1. InGaZnO₄ (amorphous, low density, 4.75 g/cm³), O atom (bonded to 2 In and 1 Ga; 1.75 Å from the defect) at interstitial H (charge -1; as a hydroxyl; nearest metals Zn at 2.3 Å, Ga at 2.3 Å, In at 2.6 Å, In at 2.8 Å and In at 2.8 Å): LAK on r2SCAN geometries (remark: such values missed their lab check; a learned potential made the glass; it may ionize in a larger cell; metals trap two of the electrons, and in HSE06 such forms are almost never as stable as charge +1; includes a lasting rearrangement of the glass) quadrupole coupling C_Q of ¹⁷O 3.98 MHz
2. α-cristobalite SiO2(101) with 4.9 single silanols per nm², band of the umbrella of CH3 bonded to N (2 modes per cell) at the reacting site after the step O-Hf(C5H5)(NMe2)2* → O-HfH(C5H5)(NMe2)* + MeN=CH2 (earlier: HfCp(NMe2)3 binds at O-H and loses NMe2 as HNMe2), 1.6 nm² cell: r2SCAN+rVV10 (remark: such values missed their lab check in r2SCAN+rVV10; the product may have lower forms) harmonic wavenumber (intensity-weighted mean) 1454 cm-1, harmonic wavenumber with D in place of H 1105 cm-1